DFT results

| compound | system | method | remark | dopant E_seg vs. mid-film position (favorable if negative) [eV per N] |
|---|---|---|---|---|
| isolated slab with 6 metal-atom layers built from bulk P42/nmc HfO₂ in the (101) orientation | indexed on a 3.6 × 3.6 × 5.2 Å cell, bare, doped with 1 N for O and 1 F for O per 45 Å² cell, dopants in the second cation layer | PBEsol on r²SCAN+rVV10 geometries | the same calculation in r2SCAN+rVV10 missed its lab check; includes the doped film's leaving its phase; the doped film is only metastable with the dopants in the middle | -1.056 |
| a free-standing (100) film of 6 cation layers cut from polar orthorhombic (Pca21) ZrO2 | polar axis c, 1×2 cell, bare, doped with 2 N for O and 1 O vacancy per 51 Å² cell, dopants in the second cation layer | one-shot HSE06 on r²SCAN+rVV10 orbitals and geometries | the same calculation in r2SCAN+rVV10 missed its lab check; the doped film is only metastable; the doped film is only metastable with the dopants in the middle | -0.272 |
| vacuum-separated Hf₀.₅Zr₀.₅O₂ (100) slab containing 6 cation planes and constructed from the non-centrosymmetric orthorhombic structure (space group Pca2_1) | polar axis c, Hf and Zr in alternate planes, 1×2 cell, bare, doped with 2 N for O and 1 O vacancy per 51 Å² cell, dopants in the second cation layer at the face with the lower vacuum level before doping | r²SCAN+rVV10 | this method missed its lab check; the doped film is only metastable with the dopants in the middle | -0.199 |